When the surface reaction CH2CCHCCH2_ads → CH2CCHCCH_ads + H_ads on NiSi(111), Ni/Si termination is calculated with RPBE//rev-vdW-DF2 (remark: the surface itself rearranges), the ETS − EIS, with the adsorbed reactant as initial state is 1.38 eV.